Crystal	Symmetry	Theory	Theoretical band gap [eV]
MgBaNa2N2O8	P-3, no. 147	PBE+D3	4.39